crystal	theory	formation energy relative to the atom in crystalline Si [eV]	energy change in the hop [eV]	migration barrier [eV]
Si jump along O-Si⁴⁺-O around site 18 (Si-O-Si bond angles of 144° and 154°) in Si(001)/SiO2 interface model A strained by +0.7%	HSE06 hybrid DFT	2.84	1.36	2.01